r2SCAN+rVV10 predicts that MgHg2STe2 (I-4m2) has a calculated band gap of 0.53 eV.
HSE06 predicts that Ni4PdCoFe2 (P4/mmm) (on the lattice of Fe2PtPdNi4) has a magnetic moment of 1.50 μ_B/atom.
MS1 gives PtSn2NbSe8 (P2/m) (remark: doubtful: it includes the strain energy of another functional's geometry) a ΔHf of -0.40 eV atom⁻¹.
HSE06 gives Ni6CrTi (Pmm2) a calculated band gap of 0.00 eV.
PBEsol+DMFT predicts that NiPd2Fe3 (Imma) (-0.8% biaxial strain in the (001) plane) has a largest long-lived d-shell local moment in the paramagnetic state of 2.587 μB and a max. d-shell μ_inst of 2.791 μB.
rSCAN predicts that Ru3MoTi4 (P4/mmm) has a D(E) averaged from about 0.2 eV below to about 0.2 eV above EF of 0.579 states/eV per atom.
GGA-PBEsol predicts that BiYBa4O8 (Cmmm) has a calculated direct band gap of 1.647 eV.
r²SCAN gives Ti5ZrC4 (P3m1) a cell length a of 3.108 Å, a length of lattice vector c of 15.38 Å, a crystallographic density Dx of 4.888 g/cm³ and a mean nearest-neighbour (NN) spacing of 2.119 Å.
HSE06 gives HgZn2CdTe4 (I-4) a cell volume per atom of 32.0 Å³/atom.
GGA-PBEsol predicts that GaAgSO (Pc) (P1 order with 50% unlike pairs) has an effective mass of electrons of 0.15 m₀.
GGA-PBEsol predicts that Ag6TeO6 (R-3) (remark: doubtful: the gap is so narrow that the bands may be crossed or inverted) has a calculated direct band gap of 0.701 eV.
TASK gives C2H7NS (Cc) (at 4.5 GPa) a hole effective mass mh* harmonically averaged over directions of 1.157 m₀.
HSE06 predicts that ZrMnO4 (P21/c) (at 1.5 GPa) has a magnetic moment of 0.00 μ_B/atom.
WC gives Na2O (P42/mnm) (remark: doubtful) a hole effective mass mh* harmonically averaged over directions of 1.758 m₀.
LDA+U+SOC predicts that EuMg5 (P6/mmm) has a calculated band gap of 0.00 eV.
r2SCAN-L predicts that COS (R3m) (at 3 GPa) has a hole effective mass mh* harmonically averaged over directions of 3.137 m₀.
revTPSS predicts that VHfSb (I4/mmm) (+1% biaxial strain in the (110) plane, other dimensions held) has a D(E) averaged from about 0.2 eV below to about 0.2 eV above EF of 0.558 states/eV per atom.
r²SCAN predicts that ScMgNO (Pbcm) has a Debye temperature from elastic constants of 662.9 K.
HSEsol predicts that IrCsF6 (R-3m) (+0.75% uniaxial strain along [0001]) has a magnetic moment of 0.25 μ_B/atom.
rev-vdW-DF2 gives ZrHfMg2N4 (P2/m) a ΔHf of -1.61 eV atom⁻¹.
r2SCAN-L predicts that NaLaIn2I6 (R3) (-4.5% uniaxial strain along [0001]) has a hole effective mass mh* harmonically averaged over directions of 1.725 m₀.
HSE06 gives ScAlBr6 (Fm-3m) (remark: doubtful) a hole effective mass mh* harmonically averaged over directions of 0.975 m₀.
HSE06 gives CsIF2 (R-3m) an effective mass of electrons of 0.80 m₀.
BEEF-vdW predicts that Ag8Fe (I4/mmm) has a calculated band gap of 0.00 eV.
r2SCAN+D3(BJ) gives C26H26S2 (P-1) (at 1 GPa) (remark: without LO-TO splitting) a top zone-centre optical mode of 3212 1/cm.
M11 gives BiCu2YO2Se2 (Cmm2) (P4mm order) a calculated band gap of 6.35 eV.
vdW-DF-cx gives IrLa2CaO6 (R-3) (on the lattice of CaLa2CoO6) a magnetic moment of 0.10 μ_B/atom.
GW (G0W0 from PBE) predicts that In4Ca2SrO9 (R32) has a calculated direct band gap of 2.862 eV.
r²SCAN predicts that Ni3PdPt4Sn4 (Cm) has a cell length a of 8.059 Å, a lattice parameter b of 7.746 Å, a length of lattice vector c of 7.045 Å, a crystallographic density Dx of 12.93 g/cm³, a mean nearest-neighbour (NN) spacing of 2.589 Å and a conventional-cell β of 116.1 degrees.
vdW-DF3-opt1 predicts that Li2TeCl6 (P-31m) (P-31m order with 33% unlike pairs) has a cell volume per atom of 21.0 Å³/atom.
SevenNet-l3i5 (machine-learned potential) gives SnAu4Sb (P4mm) (remark: doubtful: it relaxed to a cell whose proportions differ from the given one's by over 8%) a GH of 5.40 GPa, a Young's modulus (Voigt–Reuss–Hill average) of 15.89 GPa, a C11 of 102.3 GPa, a C12 of 87.75 GPa, a C13 of 89.36 GPa and a C33 of 103.5 GPa.
HSE06 predicts that Co3MoW2 (Pmm2) (at 3 GPa) has a calculated band gap of 0.00 eV.